We ran r2SCAN+rVV10//rev-vdW-DF2 on the step from cyclo[CCHCH2CH(O)CHCH]* and O* (initial state) to cyclo[CCHCHCH(O)CHCH]* and OH* (final state) on the Ru(10-15) facet (remark: the same calculation in rev-vdW-DF2 missed its lab check) and found that its activation barrier from the separately adsorbed reactants is 1.88 eV.

When the MoO2Cl2 + Zn → MoO2Cl + ZnCl reaction with all species adsorbed on Mo(110) is calculated with optB88-vdW//rev-vdW-DF2 (remark: the same calculation in rev-vdW-DF2 missed its lab check; only an estimate, as no saddle converged), the activation barrier from the separately adsorbed reactants is 0.63 eV.

When the reaction NH3* + O* → NH2* + OH* on Si-terminated tetragonal MoSi2(112) is calculated with rev-vdW-DF2 (remark: this method missed its lab check; the surface itself rearranges; the barrier may be too low, as DFT didn't follow the whole path; a lower minimum lies just before the saddle), the activation barrier from the separately adsorbed reactants is 0.20 eV.

When the reaction TaH3Cp2* + H* → TaH2Cp2* + H2* on Si-terminated TaSi2(10-12) is calculated with RPBE//rev-vdW-DF2, the activation barrier from the separately adsorbed reactants is 0.96 eV.

When the reaction Ti(CH3)Cl3* + AlCl2* → Ti(CH3)Cl2* + AlCl3* on Al-terminated γ-TiAl(110) is calculated with r2SCAN+rVV10//rev-vdW-DF2 (remark: the same calculation in rev-vdW-DF2 missed its lab check; the slab's lower magnetic state isn't used), the activation barrier from the separately adsorbed reactants is 0.40 eV.

When the reaction acac* + CH3CH2OH* → Hacac* + CH3CH2O* on Ir(111) (Hacac: acetylacetone (enol), acac: acetylacetonate) is calculated with optB88-vdW//rev-vdW-DF2 (remark: the same calculation in rev-vdW-DF2 missed its lab check; the saddle is only one stage's, and another may be higher; DFT didn't follow the whole path; the top lies below the separated reactants or products), the activation barrier from the separately adsorbed reactants is -0.08 eV.

We ran RPBE//rev-vdW-DF2 on the reaction NH* + O* → OH* + N* on N-terminated ε-TaN(10-11) (remark: a much lower path may exist) and found that its activation barrier from the separately adsorbed reactants is 2.14 eV.

We ran optB88-vdW//rev-vdW-DF2 on the reaction MoCl5* + H* → MoCl4* + HCl* on Mo/N-terminated β-Mo2N(001) (remark: the same calculation in rev-vdW-DF2 missed its lab check; only an estimate, as no saddle converged; further bonds break past the saddle) and found that its activation barrier from the separately adsorbed reactants is 1.66 eV.